Simulation summary

r2SCAN+rVV10 gives the reaction 1/2 F2(g) → F(surface) on bare ZrN(100) following fluorine adsorption, 2.4 × 10¹⁴ cm⁻² F added (0.84 nm² cell) (remark: not checked against measurements) a mean energy of reaction for building up this coverage from zero of -5.24 eV and a mean reaction energy between 1.2 nm⁻² and this coverage of -5.21 eV.
r2SCAN+rVV10 gives the reaction 1/2 O2(g) → O(surface) on O-covered Au(111) at a coverage of 27.5 O atoms/nm², starting from the clean surface (0.87 nm² cell) (remark: this method missed its lab check; a rebuilt layer, which a real surface needn't reach) a mean energy of reaction for building up this coverage from zero of -0.14 eV and a mean reaction energy between 20.6 nm⁻² and this coverage of -0.01 eV.
HSE06//r2SCAN+rVV10 gives the reaction 1/2 I2(g) → I(surface) on initially bare 4H-SiC(11-20), after adsorbing 1.9 I per nm² (1.07 nm² cell) (remark: r2SCAN+rVV10 missed its lab check on metals) a mean energy of reaction for building up this coverage from zero of -1.29 eV.
RPBE//r2SCAN+rVV10 gives the reaction Br(g) → Br(surface) on Si(111)(2×2) + 1.3 Br/nm², adsorbed on the bare adatom–rest-atom surface (1.53 nm² cell) (remark: r2SCAN+rVV10 missed its lab check on metals) a mean energy of reaction for building up this coverage from zero of -3.02 eV.